Computed values

At the r²SCAN level, a Zn atom (bonded to 4 O; 3.28 Å from the defect) at interstitial H (charge +1; as a hydroxyl; nearest metals Zn at 2.4 Å, Ga at 2.5 Å, Zn at 2.7 Å, Zn at 2.7 Å and Zn at 2.7 Å) in amorphous mixed oxide of indium, gallium and zinc in the atomic proportions 1:1:4 (remark: not checked against measurements; a learned potential made the glass; includes a lasting rearrangement of the glass; without the cell's charged background, about 0.2 eV higher per unit of positive charge; with the core hole its sign may differ) shows an initial-state Zn 1s binding-energy shift (relative to its element's mean in the defect-free film) of 0.11 eV and an initial-state Zn 1s binding-energy shift (relative to the same atom without the defect) of 0.00 eV.
According to r²SCAN, a Zn atom (neighbours O at 1.90, 1.96 and 1.99 Å; H at 1.63 Å; nearest metal Ga at 2.95 Å; 1.63 Å from the defect) at an O vacancy holding one H (charge +1; as H on metal; the missing O was bonded to 3 In and 1 Zn; nearest metals Zn at 1.8 Å, In at 2.2 Å, In at 2.3 Å, In at 2.5 Å and Zn at 3.0 Å) in amorphous InGaZnO4 (remark: not checked against measurements; a learned potential made the glass; without the cell's charged background, about 0.2 eV higher per unit of positive charge; with the core hole its sign may differ) has an initial-state Zn 1s binding-energy shift (relative to its element's mean in the defect-free film) of 0.98 eV and an initial-state Zn 1s binding-energy shift (relative to the same atom without the defect) of 0.75 eV.
According to r²SCAN, a Zn atom (bonded to 4 O; 3.27 Å from the defect) at an O vacancy holding one H (charge +1; as H on metal; the missing O was bonded to 1 In and 2 Ga; nearest metals Ga at 2.0 Å, In at 2.0 Å, Ga at 2.4 Å, Ga at 3.5 Å and Zn at 3.5 Å) in amorphous mixed oxide of indium, gallium and zinc in the atomic proportions 2:3:1 (remark: not checked against measurements; a learned potential made the glass; without the cell's charged background, about 0.2 eV higher per unit of positive charge; with the core hole its sign may differ) has an initial-state Zn 1s binding-energy shift (relative to its element's mean in the defect-free film) of 0.23 eV and an initial-state Zn 1s binding-energy shift (relative to the same atom without the defect) of -0.04 eV.
According to r²SCAN, a Zn atom (neighbours O at 1.92, 1.94 and 1.96 Å; H at 1.70 Å; nearest metal Ga at 2.95 Å; 1.7 Å from the defect) at an O vacancy holding one H (charge -1; as H on metal; the missing O was bonded to 2 In and 1 Zn; nearest metals In at 1.7 Å, In at 2.1 Å, Zn at 2.1 Å, In at 3.4 Å and In at 3.5 Å) in amorphous mixed oxide of indium, gallium and zinc in the atomic proportions 4:2:3 (remark: not checked against measurements; a learned potential made the glass; metals trap two of the electrons, and in HSE06 such forms are almost never as stable as charge +1; without the cell's charged background, about 0.2 eV higher per unit of positive charge; with the core hole its sign may differ) has an initial-state Zn 1s binding-energy shift (relative to its element's mean in the defect-free film) of 0.16 eV and an initial-state Zn 1s binding-energy shift (relative to the same atom without the defect) of 0.56 eV.
According to r²SCAN, a Zn atom (bonded to 3 O; to 4 O without the defect; 3.78 Å from the defect) at an O vacancy holding one H (charge -1; as H on metal; the missing O was bonded to 2 In and 2 Zn; nearest metals Zn at 2.0 Å, In at 2.1 Å, In at 2.3 Å, Zn at 2.4 Å and Ga at 2.7 Å) in amorphous mixed oxide of indium, gallium and zinc in the atomic proportions 2:1:2 (remark: not checked against measurements; a learned potential made the glass; it may ionize in a larger cell; metals trap two of the electrons, and in HSE06 such forms are almost never as stable as charge +1; without the cell's charged background, about 0.2 eV higher per unit of positive charge; with the core hole its sign may differ) has an initial-state Zn 1s binding-energy shift (relative to its element's mean in the defect-free film) of 0.59 eV and an initial-state Zn 1s binding-energy shift (relative to the same atom without the defect) of 0.75 eV.
At the r²SCAN level, a Zn atom (neighbours O at 1.93, 1.93, 1.97 and 2.00 Å; nearest metal Zn at 2.82 Å; 3.79 Å from the defect) at interstitial H (charge +1; as a hydroxyl; nearest metals Zn at 2.3 Å, Zn at 2.4 Å, Ga at 2.5 Å, In at 2.9 Å and In at 2.9 Å) in amorphous mixed oxide of indium, gallium and zinc in the atomic proportions 2:1:3 (remark: not checked against measurements; a learned potential made the glass; without the cell's charged background, about 0.2 eV higher per unit of positive charge; with the core hole its sign may differ) shows an initial-state Zn 1s binding-energy shift (relative to its element's mean in the defect-free film) of -0.04 eV and an initial-state Zn 1s binding-energy shift (relative to the same atom without the defect) of -0.24 eV.
According to r²SCAN, a Zn atom (bonded to 4 O; 2.16 Å from the defect) at interstitial H (charge -1; as a hydroxyl; nearest metals Zn at 2.2 Å, Zn at 2.3 Å, In at 2.5 Å, In at 2.6 Å and In at 2.6 Å) in amorphous In-Zn-O with In:Zn = 1:3 (remark: not checked against measurements; a learned potential made the glass; it may ionize in a larger cell; metals trap two of the electrons, and in HSE06 such forms are almost never as stable as charge +1; includes a lasting rearrangement of the glass; without the cell's charged background, about 0.2 eV higher per unit of positive charge; with the core hole its sign may differ) has an initial-state Zn 1s binding-energy shift (relative to its element's mean in the defect-free film) of 0.12 eV and an initial-state Zn 1s binding-energy shift (relative to the same atom without the defect) of 0.02 eV.
At the r²SCAN level, a Zn atom (bonded to 4 O; 4.00 Å from the defect) (the lower in shift of 2 such) at an O vacancy holding one H (charge -1; as H on metal; the missing O was bonded to 1 Ga and 3 Zn; nearest metals Zn at 1.4 Å, Zn at 1.9 Å, Zn at 2.0 Å, Ga at 2.3 Å and Zn at 3.3 Å) in amorphous Ga-Zn oxide (Ga:Zn = 1:5) (remark: not checked against measurements; a learned potential made the glass; it may ionize in a larger cell; metals trap two of the electrons, and in HSE06 such forms are almost never as stable as charge +1; without the cell's charged background, about 0.2 eV higher per unit of positive charge; with the core hole its sign may differ) shows an initial-state Zn 1s binding-energy shift (relative to its element's mean in the defect-free film) of -0.31 eV and an initial-state Zn 1s binding-energy shift (relative to the same atom without the defect) of -0.07 eV.
At the r²SCAN level, a Zn atom (with a share of the trapped electrons; neighbours O at 1.98, 1.99 and 2.00 Å; nearest metal In at 2.60 Å; 2.25 Å from the defect) at interstitial H (charge -1; as a hydroxyl; nearest metals Zn at 2.3 Å, Zn at 2.3 Å, Zn at 2.6 Å, Zn at 2.7 Å and Zn at 2.9 Å) in amorphous In-Zn-O with In:Zn = 1:5 (remark: not checked against measurements; a learned potential made the glass; it may ionize in a larger cell; metals trap two of the electrons, and in HSE06 such forms are almost never as stable as charge +1; without the cell's charged background, about 0.2 eV higher per unit of positive charge; with the core hole its sign may differ) shows an initial-state Zn 1s binding-energy shift (relative to its element's mean in the defect-free film) of 0.48 eV and an initial-state Zn 1s binding-energy shift (relative to the same atom without the defect) of 0.73 eV.
At the r²SCAN level, a Zn atom (bonded to 4 O; 3.76 Å from the defect) at interstitial H (charge +1; as a hydroxyl; nearest metals Ga at 2.5 Å, In at 2.6 Å, Zn at 2.7 Å, Ga at 2.9 Å and Ga at 3.3 Å) in amorphous mixed oxide of indium, gallium and zinc in the atomic proportions 1:3:2 (remark: not checked against measurements; a learned potential made the glass; without the cell's charged background, about 0.2 eV higher per unit of positive charge; with the core hole its sign may differ) shows an initial-state Zn 1s binding-energy shift (relative to its element's mean in the defect-free film) of -0.13 eV and an initial-state Zn 1s binding-energy shift (relative to the same atom without the defect) of 0.10 eV.
At the r²SCAN level, a Zn atom (bonded to 5 O; 2.76 Å from the defect) at interstitial H (charge +1; as a hydroxyl; nearest metals Ga at 2.4 Å, In at 2.5 Å, Zn at 2.8 Å, Ga at 2.9 Å and In at 3.4 Å) in amorphous In-Ga-Zn oxide (In:Ga:Zn = 2:2:1) (remark: not checked against measurements; a learned potential made the glass; without the cell's charged background, about 0.2 eV higher per unit of positive charge; with the core hole its sign may differ) shows an initial-state Zn 1s binding-energy shift (relative to its element's mean in the defect-free film) of 0.11 eV and an initial-state Zn 1s binding-energy shift (relative to the same atom without the defect) of 0.49 eV.
At the r²SCAN level, a Zn atom (bonded to 4 O; 3.67 Å from the defect) at an O vacancy holding one H (charge -1; as H on metal; the missing O was bonded to 4 Zn; nearest metals Zn at 1.6 Å, Zn at 1.8 Å, Zn at 1.9 Å, Zn at 2.1 Å and Zn at 2.9 Å) in amorphous Ga-Zn oxide (Ga:Zn = 1:2) (remark: not checked against measurements; a learned potential made the glass; it may ionize in a larger cell; metals trap two of the electrons, and in HSE06 such forms are almost never as stable as charge +1; without the cell's charged background, about 0.2 eV higher per unit of positive charge; with the core hole its sign may differ) shows an initial-state Zn 1s binding-energy shift (relative to its element's mean in the defect-free film) of -0.11 eV and an initial-state Zn 1s binding-energy shift (relative to the same atom without the defect) of -0.28 eV.
According to r²SCAN, a Zn atom (bonded to 4 O; 3.84 Å from the defect) at an O vacancy holding two H (charge 0; as two H on metals; the missing O was bonded to 1 Ga and 3 Zn; nearest metals Ga at 1.9 Å, Zn at 2.0 Å, Zn at 2.0 Å, Zn at 2.3 Å and Ga at 3.4 Å) in amorphous mixed oxide of indium, gallium and zinc in the atomic proportions 1:3:6 (remark: not checked against measurements; a learned potential made the glass; with the core hole its sign may differ) has an initial-state Zn 1s binding-energy shift (relative to its element's mean in the defect-free film) of -0.35 eV and an initial-state Zn 1s binding-energy shift (relative to the same atom without the defect) of -0.15 eV.
According to r²SCAN, a Zn atom (bonded to 4 O; 2.65 Å from the defect) at interstitial H (charge -1; as a hydroxyl; nearest metals Zn at 2.5 Å, Ga at 2.6 Å, Zn at 2.6 Å, Zn at 2.6 Å and In at 2.7 Å) in amorphous mixed oxide of indium, gallium and zinc in the atomic proportions 3:1:2 (remark: not checked against measurements; a learned potential made the glass; it may ionize in a larger cell; metals trap two of the electrons, and in HSE06 such forms are almost never as stable as charge +1; includes a lasting rearrangement of the glass; without the cell's charged background, about 0.2 eV higher per unit of positive charge; with the core hole its sign may differ) has an initial-state Zn 1s binding-energy shift (relative to its element's mean in the defect-free film) of -0.10 eV and an initial-state Zn 1s binding-energy shift (relative to the same atom without the defect) of -0.15 eV.
According to r²SCAN, a Zn atom (bonded to 4 O; 2.47 Å from the defect) at an O vacancy holding two H (charge +2; as one H on metal and a hydroxyl; the missing O was bonded to 1 In and 3 Zn; nearest metals Zn at 2.0 Å, Zn at 2.0 Å, In at 2.1 Å, Zn at 2.4 Å and Zn at 3.6 Å) in amorphous In-Ga-Zn oxide (In:Ga:Zn = 1:1:2) (remark: not checked against measurements; a learned potential made the glass; without the cell's charged background, about 0.2 eV higher per unit of positive charge; with the core hole its sign may differ) has an initial-state Zn 1s binding-energy shift (relative to its element's mean in the defect-free film) of 0.45 eV and an initial-state Zn 1s binding-energy shift (relative to the same atom without the defect) of 0.21 eV.
At the r²SCAN level, a Zn atom (bonded to 4 O; 3.89 Å from the defect) at an O vacancy (charge +2; the missing O was bonded to 2 Ga and 1 Zn; nearest metals Ga at 1.9 Å, Ga at 2.0 Å, Zn at 2.2 Å, Zn at 3.1 Å and Ga at 3.2 Å) in amorphous Ga-Zn oxide (Ga:Zn = 1:1) (remark: not checked against measurements; a learned potential made the glass; without the cell's charged background, about 0.2 eV higher per unit of positive charge; with the core hole its sign may differ) shows an initial-state Zn 1s binding-energy shift (relative to its element's mean in the defect-free film) of 0.80 eV and an initial-state Zn 1s binding-energy shift (relative to the same atom without the defect) of 0.42 eV.
At the r²SCAN level, a Zn atom (bonded to 5 O; 2.66 Å from the defect) at an O vacancy holding two H (charge +2; as one H on metal and a hydroxyl; the missing O was bonded to 3 In and 1 Zn; nearest metals In at 1.9 Å, In at 2.3 Å, Zn at 2.6 Å, In at 2.8 Å and In at 3.4 Å) in amorphous mixed oxide of indium, gallium and zinc in the atomic proportions 10:1:1 (remark: not checked against measurements; a learned potential made the glass; without the cell's charged background, about 0.2 eV higher per unit of positive charge; with the core hole its sign may differ) shows an initial-state Zn 1s binding-energy shift (relative to its element's mean in the defect-free film) of -0.55 eV and an initial-state Zn 1s binding-energy shift (relative to the same atom without the defect) of -0.06 eV.
At the r²SCAN level, a Zn atom (bonded to 4 O; 3.88 Å from the defect) at an O vacancy (charge +2; the missing O was bonded to 3 In and 2 Zn; nearest metals Zn at 2.2 Å, In at 2.4 Å, In at 2.4 Å, Zn at 2.4 Å and In at 2.6 Å) in amorphous In-Zn oxide (In:Zn = 1:2) (remark: not checked against measurements; a learned potential made the glass; without the cell's charged background, about 0.2 eV higher per unit of positive charge; with the core hole its sign may differ) shows an initial-state Zn 1s binding-energy shift (relative to its element's mean in the defect-free film) of 0.58 eV and an initial-state Zn 1s binding-energy shift (relative to the same atom without the defect) of 0.06 eV.
According to r²SCAN, a Zn atom (bonded to 5 O; 3.83 Å from the defect) at interstitial H (charge -1; as a hydroxyl; nearest metals In at 2.5 Å, Zn at 2.7 Å, In at 2.7 Å, In at 2.8 Å and In at 3.1 Å) in amorphous mixed oxide of indium, gallium and zinc in the atomic proportions 3:1:1 (remark: not checked against measurements; a learned potential made the glass; it may ionize in a larger cell; metals trap two of the electrons, and in HSE06 such forms are almost never as stable as charge +1; includes a lasting rearrangement of the glass; without the cell's charged background, about 0.2 eV higher per unit of positive charge; with the core hole its sign may differ) has an initial-state Zn 1s binding-energy shift (relative to its element's mean in the defect-free film) of 0.17 eV and an initial-state Zn 1s binding-energy shift (relative to the same atom without the defect) of 0.03 eV.
At the r²SCAN level, a Zn atom (bonded to 4 O; to 5 O without the defect; 3.23 Å from the defect) at an O vacancy holding one H (charge +1; as H on metal; the missing O was bonded to 3 In and 1 Zn; nearest metals In at 2.0 Å, In at 2.3 Å, In at 2.5 Å, Zn at 2.6 Å and Zn at 2.6 Å) in amorphous In-Zn oxide (In:Zn = 1:1) (remark: not checked against measurements; a learned potential made the glass; without the cell's charged background, about 0.2 eV higher per unit of positive charge; with the core hole its sign may differ) shows an initial-state Zn 1s binding-energy shift (relative to its element's mean in the defect-free film) of 0.20 eV and an initial-state Zn 1s binding-energy shift (relative to the same atom without the defect) of 0.11 eV.